Q: What does DFT-PBEsol give for HfZr2O6 in P-3m1?
A: The formation energy is -3.5 eV per atom.

Task: estimate the AM05 result for Ag in Im-3m.
Answer: density of states within about 0.2 eV of the Fermi level 0.280 states/eV per atom, mean Fermi velocity 13.69 10⁵ m/s, elastic constant C11 108.5 GPa, elastic constant C12 118.8 GPa and elastic constant C44 70.13 GPa

Q: What does DFT-PBE give for Mn2PtNi5 in Cmmm?
A: The net magnetic moment is 1.1 μB per atom.

Task: estimate the PET-OMat-S (machine-learned potential) result for CrTaC2 in P4/mmm.
Answer: shear modulus (Hill average) 157.2 GPa, Young's modulus (Hill average) 388.3 GPa, elastic constant C11 445.1 GPa, elastic constant C12 188.8 GPa, elastic constant C13 96.04 GPa and elastic constant C33 547.7 GPa

Q: What does DFT-PBEsol give for GaAl3N4 in P-4m2 (pressure: 5 GPa) (remark: without LO-TO splitting)?
A: The highest zone-center phonon frequency is 833 cm⁻¹.

Q: What does LAK give for YScInN3 in Cmcm (remark: doubtful: it includes the strain energy of another functional's geometry)?
A: The formation energy is -1.3 eV per atom.

Task: estimate the DFT (LDA) result for PbGeO2 in Cmc21 (remark: doubtful: it includes the strain energy of another functional's geometry).
Answer: formation energy -1.2 eV per atom

Q: What does vdW-DF-cx+U give for CdZnTe2 in R3m?
A: The mean electron effective mass is 0.08 electron masses.

Q: What does DFT (LDA) give for TaNbN2 in P-6m2?
A: The density of states within about 0.2 eV of the Fermi level is 0.088 states/eV per atom.

Q: What does DFT-r2SCAN give for Ru3IrO8 in C2/m ((001)-plane biaxial strain: +1.5%)?
A: The density of states within about 0.4 eV of the Fermi level is 0.476 states/eV per atom and the mean in-plane stress, positive in tension is 4.861 GPa.

Task: estimate the DFT-PBEsol result for GaIn2As3 in Cmcm.
Answer: volume 25 Å³ per atom

Task: estimate the SevenNet-0 (machine-learned potential) result for TaRhIr2 in P4/mmm.
Answer: elastic constant C44 52.11 GPa, Poisson's ratio (Hill average) 0.405, longitudinal speed of sound in a polycrystal 4.597 km/s, transverse speed of sound in a polycrystal 1.838 km/s and elastic Debye temperature 251.1 K

Q: What does LAK give for Ta2HfN3 in P-6m2?
A: The volume is 11 Å³ per atom.

Q: What does DFT-PBE give for Na2FBr in Pmmn (keeping the Ag2FBr lattice)?
A: The mean distance to the nearest neighbour is 2.530 Å and the mean distance from the Na site to its 7 nearest neighbours is 2.773 Å.

Task: estimate the BLYP result for Li2TaNbO6 in Pmm2 (remark: doubtful).
Answer: hole mass (harmonic mean over directions) 1.633 m_e

Q: What does PET-MAD-S 1.6 (machine-learned potential) give for AgIn in P-6m2 (under uniaxial strain of +1.5% in the [11-20] direction)?
A: The volume is 21 Å³ per atom.